DFT results

r2SCAN with half a core hole gives an O atom (neighbours Ga at 1.85 Å (which has 4 O), Zn at 1.94 Å (4 O), Zn at 2.00 Å (4 O)) in low-density non-crystalline InGaZnO<sub>4</sub> (mass density 4.75 g/cm³) (1 eV broadening applied, energies calibrated with the experimental ZnO peak, for defect-free quenched realization 5 after reorganising to a lower-energy structure) (remark: not checked against measurements; a learned potential made the glass) an absolute height of the 1st of 5 peaks in the oxygen K-edge absorption spectrum of 0.99 Mb, a maximum cross-section σ<sub>max</sub> of O K-edge absorption peak 2 of 5 of 0.92 Mb, a maximum cross-section of the 3rd of 5 peaks in the O K-edge absorption spectrum of 0.93 Mb, an O K-edge absorption cross section at the 4th of 5 peaks of 0.64 Mb and an O K-edge absorption cross section at the 5th of 5 peaks of 0.51 Mb.
r2SCAN with half a core hole gives an O atom (neighbours Ga at 1.84 Å (which has 4 O), Zn at 2.01 Å (4 O), In at 2.11 Å (6 O), In at 2.59 Å (7 O)) in a-InGaZnO (In:Ga:Zn = 1:2:1) (non-defective cell, melt-quench realization 7, spectrum broadened by 1 eV, photon energies calibrated using the experimental ZnO peak) (remark: not checked against measurements; a learned potential made the glass) an absolute height of the 1st of 2 peaks in the oxygen K-edge absorption spectrum of 1.12 Mb and a maximum cross-section σ<sub>max</sub> of O K-edge absorption peak 2 of 2 of 1.14 Mb.
LAK with a full core hole on r2SCAN geometries predicts that an O atom (neighbours In at 2.07 Å (which has 5 O), In at 2.19 Å (6 O), In at 2.29 Å (6 O), In at 2.40 Å (6 O)) in amorphous In-Zn-O with In:Zn = 2:1 (non-defective cell, melt-quench realization 5, spectrum broadened by 1 eV, photon energies calibrated using the experimental ZnO peak) (remark: not checked against measurements; a learned potential made the glass) has an absolute height of the 1st of 3 peaks in the oxygen K-edge absorption spectrum of 0.72 Mb, a maximum cross-section σ<sub>max</sub> of O K-edge absorption peak 2 of 3 of 0.93 Mb and a maximum cross-section of the 3rd of 3 peaks in the O K-edge absorption spectrum of 0.80 Mb.
r2SCAN with half a core hole predicts that an O atom (neighbours Ga at 1.83 Å (which has 4 O), Zn at 1.94 Å (4 O), Zn at 1.98 Å (5 O)) in amorphous Ga-Zn oxide (Ga:Zn = 1:5) (defect-free, quenched sample 5, 1 eV broadening, energy scale calibrated to ZnO's measured peak) (remark: not checked against measurements; a learned potential made the glass) has an absolute height of the 1st of 4 peaks in the oxygen K-edge absorption spectrum of 1.25 Mb, a maximum cross-section σ<sub>max</sub> of O K-edge absorption peak 2 of 4 of 0.53 Mb, a maximum cross-section of the 3rd of 4 peaks in the O K-edge absorption spectrum of 0.55 Mb and an O K-edge absorption cross section at the 4th of 4 peaks of 0.44 Mb.
LAK with a full core hole on r2SCAN geometries predicts that an O atom (of a hydroxyl; neighbours Ga at 1.89 Å (which has 4 O), Ga at 1.92 Å (4 O); H at 0.982 Å; 0.98 Å from the defect) at interstitial H (charge +1; as a hydroxyl; nearest metals Ga at 2.4 Å, Ga at 2.5 Å, Ga at 2.6 Å, Zn at 2.9 Å and Zn at 3.1 Å) in amorphous Ga-Zn oxide (Ga:Zn = 1:1) (1 eV broadening, energy scale calibrated to ZnO's measured peak) (remark: not checked against measurements; a learned potential made the glass; includes a lasting rearrangement of the glass) has an absolute height of the 1st of 2 peaks in the oxygen K-edge absorption spectrum of 1.52 Mb and a maximum cross-section σ<sub>max</sub> of O K-edge absorption peak 2 of 2 of 1.27 Mb.
LAK with a full core hole on r2SCAN geometries predicts that an O atom (neighbours Ga at 1.84 Å (which has 4 O), In at 2.08 Å (5 O), In at 2.19 Å (5 O); 2.13 Å from the defect) at an O vacancy (charge +2; the missing O was bonded to 2 In and 1 Ga; nearest metals Ga at 2.0 Å, In at 2.3 Å, In at 2.6 Å, Ga at 2.9 Å and Ga at 3.7 Å) in amorphous In-Ga oxide (In:Ga = 2:1) (1 eV broadening, energy scale calibrated to ZnO's measured peak) (remark: not checked against measurements; a learned potential made the glass) has an absolute height of the 1st of 3 peaks in the oxygen K-edge absorption spectrum of 0.90 Mb, a maximum cross-section σ<sub>max</sub> of O K-edge absorption peak 2 of 3 of 0.71 Mb and a maximum cross-section of the 3rd of 3 peaks in the O K-edge absorption spectrum of 0.36 Mb.
r2SCAN with half a core hole gives an O atom (neighbours Ga at 1.84 Å (which has 4 O), Ga at 1.88 Å (4 O), In at 2.15 Å (6 O)) in a-InGaZnO (In:Ga:Zn = 1:4:1) (non-defective cell, melt-quench realization 8, spectrum broadened by 1 eV, photon energies calibrated using the experimental ZnO peak) (remark: not checked against measurements; a learned potential made the glass) an absolute height of the 1st of 2 peaks in the oxygen K-edge absorption spectrum of 0.98 Mb and a maximum cross-section σ<sub>max</sub> of O K-edge absorption peak 2 of 2 of 1.13 Mb.
LAK with a full core hole on r2SCAN geometries gives an O atom (neighbours Ga at 1.83 Å (which has 4 O), In at 2.12 Å (4 O), In at 2.13 Å (4 O); 2.69 Å from the defect) at an O vacancy (charge 0; the missing O was bonded to 3 In; nearest metals In at 1.4 Å, In at 2.1 Å, In at 2.2 Å, Ga at 3.1 Å and Zn at 3.3 Å) in amorphous In-Ga-Zn oxide (In:Ga:Zn = 2:3:1) (1 eV broadening, energy scale calibrated to ZnO's measured peak) (remark: not checked against measurements; a learned potential made the glass) an absolute height of the 1st of 4 peaks in the oxygen K-edge absorption spectrum of 0.51 Mb, a maximum cross-section σ<sub>max</sub> of O K-edge absorption peak 2 of 4 of 0.90 Mb, a maximum cross-section of the 3rd of 4 peaks in the O K-edge absorption spectrum of 0.85 Mb and an O K-edge absorption cross section at the 4th of 4 peaks of 0.36 Mb.
r2SCAN with half a core hole predicts that an O atom (of a hydroxyl; neighbours Ga at 1.88 Å (which has 4 O), Ga at 1.94 Å (5 O); H at 0.976 Å; 0.98 Å from the defect) at interstitial H (charge +1; as a hydroxyl; nearest metals Ga at 2.5 Å, Ga at 2.5 Å, Ga at 2.8 Å, Ga at 2.9 Å and Ga at 3.2 Å) in Ga<sub>2</sub>O<sub>3</sub> (amorphous) (broadening width 1 eV, energies corrected to reproduce the experimental peak in ZnO) (remark: not checked against measurements; a learned potential made the glass; includes a lasting rearrangement of the glass) has an absolute height of the 1st of 3 peaks in the oxygen K-edge absorption spectrum of 0.84 Mb, a maximum cross-section σ<sub>max</sub> of O K-edge absorption peak 2 of 3 of 1.53 Mb and a maximum cross-section of the 3rd of 3 peaks in the O K-edge absorption spectrum of 0.68 Mb.
r2SCAN with a full core hole predicts that an O atom (of a hydroxyl; neighbours In at 2.23 Å (which has 6 O), In at 2.26 Å (5 O), In at 2.28 Å (5 O); H at 0.984 Å; 0.98 Å from the defect) at interstitial H (charge +1; as a hydroxyl; nearest metals In at 2.4 Å, In at 2.6 Å, Zn at 2.8 Å, In at 2.8 Å and In at 2.8 Å) in amorphous In-Zn-O with In:Zn = 5:1 (broadening width 1 eV, energies corrected to reproduce the experimental peak in ZnO) (remark: not checked against measurements; a learned potential made the glass) has an absolute height of the 1st of 2 peaks in the oxygen K-edge absorption spectrum of 1.35 Mb and a maximum cross-section σ<sub>max</sub> of O K-edge absorption peak 2 of 2 of 0.90 Mb.
r2SCAN with a full core hole gives an O atom (neighbours In at 2.09 Å (which has 5 O), In at 2.15 Å (7 O), Zn at 2.17 Å (5 O), In at 2.18 Å (5 O)) in amorphous In-Ga-Zn oxide (In:Ga:Zn = 3:1:2) (defect-free, quenched sample 7, 1 eV broadening, energy scale calibrated to ZnO's measured peak) (remark: not checked against measurements; a learned potential made the glass) an absolute height of the 1st of 2 peaks in the oxygen K-edge absorption spectrum of 1.26 Mb and a maximum cross-section σ<sub>max</sub> of O K-edge absorption peak 2 of 2 of 0.83 Mb.
LAK with a full core hole on r2SCAN geometries predicts that an O atom (neighbours In at 2.10 Å (which has 6 O), Zn at 2.11 Å (4 O), In at 2.13 Å (6 O), In at 2.15 Å (5 O)) in a-InGaZnO (In:Ga:Zn = 2:1:1) (non-defective cell, melt-quench realization 7, spectrum broadened by 1 eV, photon energies calibrated using the experimental ZnO peak) (remark: not checked against measurements; a learned potential made the glass) has an absolute height of the 1st of 2 peaks in the oxygen K-edge absorption spectrum of 0.83 Mb and a maximum cross-section σ<sub>max</sub> of O K-edge absorption peak 2 of 2 of 0.87 Mb.
r2SCAN with a full core hole gives an O atom (neighbours Zn at 1.87 Å (which has 3 O), Zn at 2.06 Å (4 O), In at 2.23 Å (5 O), In at 2.30 Å (5 O); 3.11 Å from the defect) at an O vacancy (charge +2; the missing O was bonded to 2 In and 2 Zn; nearest metals Zn at 2.3 Å, In at 2.3 Å, In at 2.4 Å, Zn at 2.9 Å and Zn at 3.2 Å) in amorphous In-Ga-Zn oxide (In:Ga:Zn = 1:1:2) (1 eV broadening, energy scale calibrated to ZnO's measured peak) (remark: not checked against measurements; a learned potential made the glass; includes a lasting rearrangement of the glass) an absolute height of the 1st of 4 peaks in the oxygen K-edge absorption spectrum of 1.28 Mb, a maximum cross-section σ<sub>max</sub> of O K-edge absorption peak 2 of 4 of 0.80 Mb, a maximum cross-section of the 3rd of 4 peaks in the O K-edge absorption spectrum of 0.63 Mb and an O K-edge absorption cross section at the 4th of 4 peaks of 0.41 Mb.
r2SCAN with a full core hole gives an O atom (neighbours Zn at 1.86 Å (which has 4 O), Ga at 1.89 Å (5 O), Ga at 1.92 Å (5 O)) in amorphous Ga-Zn-O with Ga:Zn = 2:1 (non-defective cell, melt-quench realization 5, spectrum broadened by 1 eV, photon energies calibrated using the experimental ZnO peak) (remark: not checked against measurements; a learned potential made the glass) an absolute height of the 1st of 3 peaks in the oxygen K-edge absorption spectrum of 1.35 Mb, a maximum cross-section σ<sub>max</sub> of O K-edge absorption peak 2 of 3 of 0.88 Mb and a maximum cross-section of the 3rd of 3 peaks in the O K-edge absorption spectrum of 0.46 Mb.
r2SCAN with a full core hole predicts that an O atom (neighbours Zn at 1.83 Å (which has 3 O), Zn at 2.07 Å (4 O), Zn at 2.08 Å (4 O), Zn at 2.09 Å (4 O); 2.38 Å from the defect) at an O vacancy (charge +2; the missing O was bonded to 1 In and 3 Zn; nearest metals Zn at 2.1 Å, Zn at 2.3 Å, In at 2.6 Å, Zn at 2.9 Å and Zn at 2.9 Å) in amorphous In-Zn-O with In:Zn = 1:2 (broadening width 1 eV, energies corrected to reproduce the experimental peak in ZnO) (remark: not checked against measurements; a learned potential made the glass) has an absolute height of the 1st of 3 peaks in the oxygen K-edge absorption spectrum of 0.95 Mb, a maximum cross-section σ<sub>max</sub> of O K-edge absorption peak 2 of 3 of 0.72 Mb and a maximum cross-section of the 3rd of 3 peaks in the O K-edge absorption spectrum of 0.54 Mb.
LAK with a full core hole on r2SCAN geometries gives an O atom (neighbours In at 2.07 Å (which has 6 O), In at 2.16 Å (6 O), In at 2.23 Å (6 O), In at 2.41 Å (6 O)) in amorphous In-Ga-Zn oxide (In:Ga:Zn = 4:1:1) (defect-free, quenched sample 7, 1 eV broadening, energy scale calibrated to ZnO's measured peak) (remark: not checked against measurements; a learned potential made the glass) an absolute height of the 1st of 2 peaks in the oxygen K-edge absorption spectrum of 0.86 Mb and a maximum cross-section σ<sub>max</sub> of O K-edge absorption peak 2 of 2 of 0.85 Mb.
r2SCAN with half a core hole predicts that an O atom (neighbours Ga at 1.86 Å (which has 4 O), Ga at 1.91 Å (4 O), Zn at 2.05 Å (4 O), Zn at 2.05 Å (4 O); 3.43 Å from the defect) at an O vacancy (charge +2; the missing O was bonded to 1 Ga and 2 Zn; nearest metals Zn at 2.5 Å, Zn at 2.5 Å, Ga at 2.9 Å, Ga at 3.1 Å and Ga at 3.4 Å) in amorphous Ga-Zn oxide (Ga:Zn = 1:2) (1 eV broadening, energy scale calibrated to ZnO's measured peak) (remark: not checked against measurements; a learned potential made the glass; includes a lasting rearrangement of the glass) has an absolute height of the 1st of 2 peaks in the oxygen K-edge absorption spectrum of 1.01 Mb and a maximum cross-section σ<sub>max</sub> of O K-edge absorption peak 2 of 2 of 1.33 Mb.
r2SCAN with half a core hole gives an O atom (neighbours Zn at 1.91 Å (which has 4 O), Zn at 1.91 Å (4 O), In at 2.07 Å (6 O)) in a-InGaZnO (In:Ga:Zn = 2:1:2) (non-defective cell, melt-quench realization 7, spectrum broadened by 1 eV, photon energies calibrated using the experimental ZnO peak) (remark: not checked against measurements; a learned potential made the glass) an absolute height of the 1st of 3 peaks in the oxygen K-edge absorption spectrum of 1.08 Mb, a maximum cross-section σ<sub>max</sub> of O K-edge absorption peak 2 of 3 of 0.85 Mb and a maximum cross-section of the 3rd of 3 peaks in the O K-edge absorption spectrum of 0.40 Mb.
r2SCAN with a full core hole predicts that an O atom (neighbours Ga at 1.90 Å (which has 4 O), Ga at 1.96 Å (6 O), In at 2.08 Å (5 O)) in amorphous In-Ga-O with In:Ga = 3:1 (non-defective cell, melt-quench realization 7, spectrum broadened by 1 eV, photon energies calibrated using the experimental ZnO peak) (remark: not checked against measurements; a learned potential made the glass) has an absolute height of the 1st of 2 peaks in the oxygen K-edge absorption spectrum of 0.80 Mb and a maximum cross-section σ<sub>max</sub> of O K-edge absorption peak 2 of 2 of 1.31 Mb.
r2SCAN with half a core hole gives an O atom (neighbours Ga at 1.84 Å (which has 4 O), In at 2.04 Å (6 O), In at 2.28 Å (6 O)) in amorphous In-Ga-Zn oxide (In:Ga:Zn = 3:2:1) (defect-free, quenched sample 1, 1 eV broadening, energy scale calibrated to ZnO's measured peak) (remark: not checked against measurements; a learned potential made the glass) an absolute height of the 1st of 2 peaks in the oxygen K-edge absorption spectrum of 0.92 Mb and a maximum cross-section σ<sub>max</sub> of O K-edge absorption peak 2 of 2 of 1.06 Mb.
LAK with a full core hole on r2SCAN geometries predicts that an O atom (of a hydroxyl; neighbours Zn at 2.18 Å (which has 5 O), In at 2.24 Å (5 O), In at 2.25 Å (5 O); H at 0.986 Å; 0.99 Å from the defect) at interstitial H (charge +1; as a hydroxyl; nearest metals Zn at 2.3 Å, Zn at 2.3 Å, Zn at 2.6 Å, In at 2.6 Å and In at 2.8 Å) in amorphous In-Zn-O with In:Zn = 1:1 (broadening width 1 eV, energies corrected to reproduce the experimental peak in ZnO) (remark: not checked against measurements; a learned potential made the glass) has a maximum cross section σ<sub>max</sub> of the sole O K-edge absorption peak of 1.21 Mb.
r2SCAN with a full core hole gives an O atom (neighbours In at 2.05 Å (which has 4 O), In at 2.09 Å (5 O), In at 2.10 Å (6 O); 2.91 Å from the defect) at an O vacancy (charge 0; the missing O was bonded to 4 In; nearest metals In at 1.9 Å, In at 2.1 Å, In at 2.3 Å, In at 2.8 Å and In at 3.9 Å) in In<sub>2</sub>O<sub>3</sub> (amorphous) (broadening width 1 eV, energies corrected to reproduce the experimental peak in ZnO) (remark: not checked against measurements; a learned potential made the glass; the structure isn't a minimum in HSE06; it may ionize in a larger cell) an absolute height of the 1st of 2 peaks in the oxygen K-edge absorption spectrum of 0.85 Mb and a maximum cross-section σ<sub>max</sub> of O K-edge absorption peak 2 of 2 of 0.70 Mb.
r2SCAN with half a core hole predicts that an O atom (of a hydroxyl; neighbours Zn at 1.98 Å (which has 4 O), In at 2.10 Å (5 O); H at 0.973 Å; 0.97 Å from the defect) at interstitial H (charge +1; as a hydroxyl; nearest metals Zn at 2.4 Å, In at 2.6 Å, In at 2.7 Å, In at 2.8 Å and In at 3.4 Å) in a-InGaZnO (In:Ga:Zn = 3:1:1) (broadening width 1 eV, energies corrected to reproduce the experimental peak in ZnO) (remark: not checked against measurements; a learned potential made the glass) has a maximum cross section σ<sub>max</sub> of the sole O K-edge absorption peak of 1.38 Mb.
r2SCAN with a full core hole predicts that an O atom (neighbours Ga at 1.85 Å (which has 4 O), Ga at 1.91 Å (5 O), Ga at 2.00 Å (5 O)) in amorphous Ga-Zn oxide (Ga:Zn = 5:1) (defect-free, quenched sample 4, 1 eV broadening, energy scale calibrated to ZnO's measured peak) (remark: not checked against measurements; a learned potential made the glass) has an absolute height of the 1st of 3 peaks in the oxygen K-edge absorption spectrum of 1.26 Mb, a maximum cross-section σ<sub>max</sub> of O K-edge absorption peak 2 of 3 of 0.81 Mb and a maximum cross-section of the 3rd of 3 peaks in the O K-edge absorption spectrum of 0.70 Mb.
LAK with a full core hole on r2SCAN geometries gives an O atom (neighbours Ga at 1.81 Å (which has 4 O), Ga at 1.92 Å (3 O), In at 2.12 Å (5 O); 2.17 Å from the defect) at an O vacancy (charge 0; the missing O was bonded to 4 Ga; nearest metals Ga at 1.3 Å, Ga at 1.6 Å, Ga at 2.3 Å, Ga at 2.3 Å and Ga at 3.4 Å) in amorphous In-Ga-O with In:Ga = 1:5 (broadening width 1 eV, energies corrected to reproduce the experimental peak in ZnO) (remark: not checked against measurements; a learned potential made the glass) an absolute height of the 1st of 3 peaks in the oxygen K-edge absorption spectrum of 0.97 Mb, a maximum cross-section σ<sub>max</sub> of O K-edge absorption peak 2 of 3 of 0.97 Mb and a maximum cross-section of the 3rd of 3 peaks in the O K-edge absorption spectrum of 0.30 Mb.
r2SCAN with half a core hole predicts that an O atom (neighbours In at 2.09 Å (which has 6 O), In at 2.13 Å (6 O), In at 2.28 Å (6 O), Zn at 2.32 Å (4 O)) in a-InGaZnO (In:Ga:Zn = 2:1:3) (non-defective cell, melt-quench realization 6, spectrum broadened by 1 eV, photon energies calibrated using the experimental ZnO peak) (remark: not checked against measurements; a learned potential made the glass) has an absolute height of the 1st of 2 peaks in the oxygen K-edge absorption spectrum of 1.08 Mb and a maximum cross-section σ<sub>max</sub> of O K-edge absorption peak 2 of 2 of 0.94 Mb.
r2SCAN with a full core hole predicts that an O atom (neighbours Ga at 1.96 Å (which has 4 O), Zn at 1.97 Å (4 O), Zn at 2.14 Å (4 O), Zn at 2.14 Å (4 O); 1.78 Å from the defect) at an O vacancy (charge +2; the missing O was bonded to 1 Ga and 3 Zn; nearest metals Ga at 1.8 Å, Zn at 2.0 Å, Zn at 2.3 Å, Zn at 2.5 Å and Ga at 2.9 Å) in a-InGaZnO (In:Ga:Zn = 1:1:4) (broadening width 1 eV, energies corrected to reproduce the experimental peak in ZnO) (remark: not checked against measurements; a learned potential made the glass) has a maximum cross section σ<sub>max</sub> of the sole O K-edge absorption peak of 1.22 Mb.
LAK with a full core hole on r2SCAN geometries gives an O atom (neighbours Zn at 1.96 Å (which has 4 O), Zn at 1.99 Å (4 O), Zn at 2.00 Å (4 O), In at 2.12 Å (5 O)) in amorphous In-Zn-O with In:Zn = 1:5 (non-defective cell, melt-quench realization 5, spectrum broadened by 1 eV, photon energies calibrated using the experimental ZnO peak) (remark: not checked against measurements; a learned potential made the glass) an absolute height of the 1st of 2 peaks in the oxygen K-edge absorption spectrum of 0.80 Mb and a maximum cross-section σ<sub>max</sub> of O K-edge absorption peak 2 of 2 of 0.76 Mb.
r2SCAN with half a core hole gives an O atom (of a hydroxyl; neighbours Zn at 1.99 Å (which has 5 O), In at 2.25 Å (6 O), In at 2.33 Å (5 O); H at 0.988 Å; 0.99 Å from the defect) at interstitial H (charge +1; as a hydroxyl; nearest metals Zn at 2.5 Å, In at 2.8 Å, In at 2.9 Å, In at 2.9 Å and In at 3.0 Å) in a-InGaZnO (In:Ga:Zn = 10:1:1) (broadening width 1 eV, energies corrected to reproduce the experimental peak in ZnO) (remark: not checked against measurements; a learned potential made the glass) an absolute height of the 1st of 2 peaks in the oxygen K-edge absorption spectrum of 0.60 Mb and a maximum cross-section σ<sub>max</sub> of O K-edge absorption peak 2 of 2 of 1.52 Mb.